Calculated properties

## cubic NaAg3TiS4 (#215)
GGA-PBEsol results
static dielectric constant ε_0: 7.7

## Pb4SnS4Se (R-3m), +1% biaxial strain in the (0001) plane
vdW-DF-cx results
E_strained − E_unstrained: 1.205 meV per atom
average in-plane normal stress (+ tensile, − compressive): 0.763 GPa

## Mg2Zn2S3Se (P3m1), -1% uniaxial strain along [11-20]
GGA-PBEsol results
static dielectric constant ε_0: 8.2

## Ta3Ir (Pm-3n)
r²SCAN results
E_f: -0.54 eV per atom

## monoclinic CdHgSeTe (#6), uniaxially strained by -1.6% along [001]
GGA-PBEsol results
remark: without LO-TO splitting
highest phonon wavenumber at q = 0 (without LO–TO splitting): 175 cm⁻¹

## monoclinic Cd2Hg2SeS3 (#5)
HISS results
calculated direct band gap: 1.492 eV

## SrCdNBr (R-3m)
TASK results
calculated direct band gap: 2.154 eV

## rhombohedral Ti3Mo2Si2C7 (#160), -2.25% (0001) biaxial strain
r²SCAN results
lattice constant a: 3.145 Å
c-axis length: 58.26 Å
mass per unit volume: 4.748 g/cm³
average nearest-neighbour interatomic distance: 1.951 Å
shortest Ti–X distance (X in the first shell): 1.982 Å
longest Ti–X distance (X = first-shell neighbor): 2.105 Å